formula & space group & system & method & remark & result & measured \\
\hline
Ni3CoRu6 & P4mm, tetragonal & lattice parameters set to Fe6CoNi3 values & SOGGA & - & net magnetic moment 0.0 μB/atom & - \\
Ru & Fm-3m & - & MS2 & - & density of states within about 0.2 eV of the Fermi level 1.026 states/eV per atom; mean Fermi velocity 6.986 10⁵ m/s & - \\
C3I3As3 & R-3c, rhombohedral & under an applied pressure of 3 GPa & HSE06+D3 & - & computed smallest direct gap 1.624 eV; hole mass (harmonic mean over directions) 1.045 m_e & - \\
Ni3PdTi2HfP4 & Pm, monoclinic & - & MS-B86bl & - & volume 14 Å³/atom & - \\
TiInAuCu2Se4 & P-42m, tetragonal & - & DFT-r2SCAN & - & hole mass (harmonic mean over directions) 0.866 m_e & - \\
Zr6ZnBi2 & P-62m & - & DFT-PBEsol & - & volume 22 Å³/atom & - \\
C18H10Cl2O2Se2 & P-1, triclinic & - & r2SCAN+D3(BJ) & doubtful & mean electron effective mass 5.75 m_e & - \\
ordered Mo0.25W0.75Se1.75Te0.25 & P3m1, trigonal & - & rVV10 & - & hole mass (harmonic mean over directions) 1.284 m_e & - \\
ordered InAs0.875Sb0.125 & I-42m, tetragonal & - & DFT-r2SCAN & - & lattice constant a 6.170 Å; lattice constant c 24.63 Å; density 5.542 g/cm³; mean distance to the nearest neighbour 2.658 Å & - \\
Pt2Ag3 & R-3m & - & DFT-r2SCAN & - & volume 16 Å³/atom & - \\
AgTa3 & Pm-3n, cubic & - & EAM (force field) & - & longitudinal speed of sound in a polycrystal 4.091 km/s; transverse speed of sound in a polycrystal 1.895 km/s; elastic Debye temperature 239.5 K & - \\
Zn3P2O8 & P-1, triclinic & - & DFT-r2SCAN & - & density 4.409 g/cm³; mean distance to the nearest neighbour 1.636 Å; lattice constant a 4.938 Å; lattice constant b 5.146 Å; lattice constant c 6.500 Å; mean distance from the Zn site to its 4 nearest neighbours 2.016 Å & Zn3P2O8 (monoclinic): density 4 g/cm³ (288 K) \\